| Formula | Symmetry | System | Theory | Remark | Result |
|---|---|---|---|---|---|
| amorphous Sc2O3 | - | reaction Sc-O + H2O → Sc-OH + H-O of one molecule with one Sc-O bond, mean over 3 typical bonds | rev-vdW-DF2 on r2SCAN+rVV10 geometries | the same calculation in r2SCAN+rVV10 missed its lab check on reaction energies; a learned potential made the glass; the search is unsure in glasses with a metal; many such bonds gave no path; at some sites the attacked bond doesn't fully break | energy change on reaction, starting from the free gas and the gas-free glass (negative when favoured) 1.30 eV |
| Ti₅Si₃ | P6₃/mcm, #193 | neutral Va_Ti center | r²SCAN | not checked against measurements | defect formation energy with the Ti chemical potential set to bulk Ti 2.87 eV |
| one iron atom on free-standing monolayer 1H-MoTe₂ with oxygen in place of one tellurium of the upper face | - | - | r2SCAN+rVV10 | not checked against measurements; assumes that the spin changes freely | penetration barrier through the sheet from the most stable site 1.31 eV |
| zircon-type HfSiO₄ | - | Ti_Hf center, best-case growth conditions for incorporation, μ_Ti = -7.8 eV and μ_Hf = -9.45 eV with the elemental standard states as zero | r2SCAN with HSE06 band edges | not checked against measurements | defect formation energy at the valence band maximum (q = 0) 0.99 eV; defect formation energy at the valence band maximum (q = -1) 5.16 eV; defect formation energy at the valence band maximum (q = -2) 11.48 eV; formation energy ΔE_f with the Fermi level at the center of the bandgap 0.99 eV |
| CsCl-type NiAl(110) / 4 atomic planes of Mo2N (fcc metal with ordered N in half of its octahedral holes)(001) / CsCl-type NiAl(110) junction | - | bottom layer first, near-coincidence cell with 3, 2 and 3 surface unit cells, strain no more than 3.2%, twist angles between neighbouring crystals' close-packed directions θ_1 = 11°, θ_2 = 11° | r²SCAN | an idealized interface | net Bader charge of the lower NiAl layer normalised by area 1.2 e/nm²; electrons lost per unit area by the Mo₂N (Bader analysis, negative if gained) -2.5 e/nm²; net Bader charge per unit area of the upper NiAl 1.2 e/nm² |
| polar o-ZrO₂ with 12.5% of the cations replaced by La, placed by filling adjacent cation planes normal to its b axis in turn, and 3.12% of the O sites vacant for compensation | - | zero stress, Zr₂₈La₄O₆₂ supercell, single domain, axis 1 ∥ long axis, axis 3 ∥ P (fluorite reference) | GGA-PBEsol | not checked against measurements; linear only in small strains | e31 -0.39 C m⁻²; e32 -1.44 C m⁻²; e15 -0.32 C m⁻²; e24 0.57 C m⁻² |
| H₃PO₄-mediated hydrolytic Si-O cleavage of Si(OH)₃-OB(OH)₂ (a cluster representing borosilicate glass) in water | - | 1 M etchant, 3 more waters treated explicitly, associative channel | LC-ωPBE-D3(BJ)/SMD//B3LYP-D4 | this method missed its lab check | ΔG of the reactant complex vs. separated reactants (25 °C) 20.4 kJ/mol; Gibbs energy of activation Δ‡G for TS1 measured from the isolated reactants (formation of the Si-O bond, 25 °C) 70.7 kJ/mol; G(first intermediate, adduct) − G(separated reactants) at 25 °C 56.3 kJ/mol; free energy of the second transition state (2 hydrogen transfers) with respect to the isolated reactants at 25 °C 66.2 kJ/mol; Gibbs energy ΔG of the 2nd intermediate (addition complex) relative to the infinitely separated reactants at 25 °C 67.0 kJ/mol; Gibbs free energy of TS3 (Si-O bond cleavage and H transfer) relative to the separated reactants at 25 °C 65.8 kJ/mol |
| am-Ga₂O₃ | - | Ga atom (bonded to 6 O; 2.88 Å from the defect) at interstitial H (charge -1; as a hydroxyl; nearest metals Ga at 2.4 Å, Ga at 2.7 Å, Ga at 2.8 Å, Ga at 2.9 Å and Ga at 3.1 Å) | HSE06 on r2SCAN geometries | such values missed their lab check; a learned potential made the glass; metals trap two of the electrons, and in HSE06 such forms are almost never as stable as charge +1 | C_Q(⁷¹Ga) 6.2 MHz |
| amorphous In-Zn mixed oxide with a molar In-to-Zn ratio of 2:1 | - | O atom (bonded to 2 In and 1 Zn; 2.86 Å from the defect) at an O vacancy holding one H (charge +1; as H on metal; the missing O was bonded to 3 In and 1 Zn; nearest metals Zn at 1.8 Å, In at 2.1 Å, In at 2.3 Å, In at 2.6 Å and In at 3.4 Å) | r²SCAN | not checked against measurements; a learned potential made the glass; without the cell's charged background, about 0.2 eV higher per unit of positive charge; with the core hole its sign may differ | O 1s binding energy shift in the initial-state approximation, relative to the O mean in the pristine film 0.13 eV; initial-state oxygen 1s core-electron binding energy minus that of the same atom without the defect 0.06 eV |
| WCl₆ on mono-H-terminated Si(100)-(2×1), both dimer atoms carrying one H each | - | non-dissociative adsorption, θ = 0.85 nm⁻² | r2SCAN+rVV10 | the gap nearly closes, so it's sensitive to the cell and method | deformation energy of the surface 0.02 eV; adsorbate distortion energy 0.01 eV; adsorbate-surface interaction energy relative to the deformed fragments -0.57 eV; nonlocal vdW term of the adsorption energy -0.41 eV |
| PtCl₂(CO)₂ + SiH₃N(CH₃)₂ → Pt(N(CH₃)₂)Cl(CO)₂ + SiH₃Cl (ligand exchange, gas phase) | - | - | PW6B95-D3(BJ)//ωB97X-D3(BJ) | not checked against measurements | ΔH‡ (298 K, singlet path, vs. separated reactants) 44.9 kJ/mol |
| amorphous In-Zn mixed oxide with a molar In-to-Zn ratio of 1:1 | - | In atom (bonded to 5 O at 2.09 to 2.16 Å), quenched sample no. 3, free of defects | r2SCAN with semicore states | such values missed their lab check, which had only other elements; a learned potential made the glass | C_Q(¹¹⁵In) 317 MHz |
| gaseous MgCl(SH) | - | name: chloro(sulfanyl)magnesium | ωB97M-V//ωB97X-D3(BJ) | - | E(cation, optimized) − E(cation, neutral geometry) -0.25 eV; negative-ion energy change on relaxing from the neutral's geometry -0.53 eV |
| an isolated pair of neutral S and I atoms | - | lowest electronic state found | scalar-relativistic r2SCAN | - | HOMO energy at 1.2 Å -3.58 eV; HOMO energy at 1.3 Å -3.71 eV; HOMO energy at 1.4 Å -3.88 eV; HOMO energy at 1.5 Å -4.08 eV; HOMO energy at 1.6 Å -4.30 eV; HOMO energy at 1.8 Å -4.75 eV |
| TiSi2 | Fddd | free-standing 1.7 nm thick (001) film, with a the shortest axis and c the longest, 8 atomic layers, with 5.1 H atoms/nm² adsorbed in an ordered layer on the top face | PBEsol on rescaled r2SCAN geometries | not checked against measurements | adsorption energy per H atom relative to ½ H₂ (negative = bound, no ZPE) -0.24 eV |
| AlMe2Cl adsorbed on hydroxylated monoclinic HfO2(-111), with 2.3 terminal OH and 2.3 bridging OH per nm² | - | non-dissociative adsorption, θ = 0.76 nm⁻² | rev-vdW-DF2//r2SCAN+rVV10 | not checked against measurements; counts from the monomer, though the vapour can be largely dimers | electronic adsorption energy ΔE_ads, exothermic negative -2.07 eV |